First-principles data

Calculations on SrBe2N2 in No. 140 (calculated at 600 K) with r2SCAN yield a median free path (heat carriers) of 5.6 nm, a median speed (heat carriers) of 5.2 km/s and a median lifetime (heat carriers) of 1.2 ps.
With r2SCAN, we obtain for Na6CdO4 in No. 137 (calculated at 300 K) a median free path (heat carriers) of 37 nm, a median speed (heat carriers) of 2.9 km/s and a median lifetime (heat carriers) of 11 ps.